formula & symmetry & system & theory & frequency ω at which the normalized cumulative κL of 100 nm grains reaches 50% [1/cm] & frequency ω at which the normalized cumulative κL of 100 nm grains reaches 90% [1/cm] \\
\hline
Ca(HF2)2 & Fddd, No. 70 & temperature: 300 K & DFT-r2SCAN & 93 & 235 \\
MnRhTeO6 & P-31c & at 600 K & r2SCAN+U & 91 & 224 \\
FeTaO4 & Pbcn, No. 60 & temperature: 600 K & r2SCAN+U & 83 & 316 \\
Rb2HgSnTe4 & I-42m & at 300 K & r2SCAN+rVV10 & 29 & 70 \\
ScCrO3 & Pnma, No. 62 & temperature: 600 K & r2SCAN+U & 115 & 416 \\
BiCuO3 & Pnma & at 300 K & DFT-r2SCAN & 57 & 283 \\
Li16Nb2ON8 & R-3, No. 148 & temperature: 600 K & DFT-r2SCAN & 98 & 259 \\
BaTb2O4 & Pnma & at 600 K & DFT-r2SCAN & 67 & 144 \\
Ca3(BO3)As & P63/mmc, No. 194 & temperature: 600 K & DFT-r2SCAN & 79 & 219 \\
Sr2HfS4 & Pbam & at 300 K & r2SCAN+rVV10 & 68 & 155 \\
LuBiO2 & R-3m, No. 166 & temperature: 300 K & DFT-r2SCAN & 78 & 296 \\
CuIn2AsTe2 & I-4m2, No. 119 & temperature: 300 K & r2SCAN+rVV10 & 49 & 93 \\
MnVSbO6 & Pbcn & at 300 K & r2SCAN+U & 98 & 247 \\
AgZnGaSe3 & Cm, No. 8 & temperature: 300 K & r2SCAN+rVV10 & 49 & 116 \\
Ni7PdSi8 & P-1 & at 300 K & DFT-r2SCAN & 77 & 140 \\
ZrSe2 & P21/m, No. 11 & temperature: 600 K & DFT-r2SCAN & 63 & 153 \\